Calculated properties

* Si(100)-(2×1), with one H on each dimer atom, etch step (*Si)2(*SiH)Si(CH3) + HCl(g) → (*Si)2SiCl(CH3) + *SiH2 (HCl breaking the Si-Si dimer bond), 1.18 nm² cell: transition-state theory on HSE06-D3(BJ)//r2SCAN+rVV10 with a ωB97M-V cluster correction (remark: r2SCAN+rVV10 missed its lab check on barriers) log10 of the rate of crossing the barrier in s⁻¹ (from the gas at 1 Torr, per free site, 25 °C) -18.5, log10 of the rate of crossing the barrier in s⁻¹ (from the gas at 1 Torr, per free site, 250 °C) -9.3, log10 of the rate of crossing the barrier in s⁻¹ (from the gas at 1 Torr, per free site, 600 °C) -4.3, log10 of the rate constant of crossing the barrier in s⁻¹ (from the adsorbed state, 25 °C) -11.4